According to r2SCAN meta-GGA, Ta2CSe in R-3m has a share of the equilibrium shape on its main form of face of 95 %, a flatness of the equilibrium shape of 33.49, an elongation of the equilibrium shape of 1 and a sphericity of the equilibrium shape of 0.22.
At the r2SCAN+rVV10 level, B8O2RbSc4Ti in R-3m shows a share of the equilibrium shape on its main form of face of 77 %, an elongation of the equilibrium shape of 1, a sphericity of the equilibrium shape of 0.53 and a formation energy of a 5 nm particle of -1.313 eV per atom.
According to r2SCAN+U, Al3CrO6 in P21/m has a share of the equilibrium shape on its main form of face of 47 %.
At the r2SCAN meta-GGA level, ordered Hg0.2Cd0.8O in I4/m (remark: 99% if the elements aren't told apart) shows a share of the equilibrium shape on its main form of face of 67 %.
At the r2SCAN+rVV10 level, RbSc7Ta2B16O2 in P2/m (remark: with most of the surface rearranged) shows a share of the equilibrium shape on its main form of face of 96 %.
At the r2SCAN+U level, ordered W0.5Mo0.5O3 in P21/c (face: (0 3 2)) (remark: with most of the surface rearranged) shows a share of the equilibrium shape on its main form of face of 34 %, a flatness of the equilibrium shape of 1.35 and an elongation of the equilibrium shape of 1.5.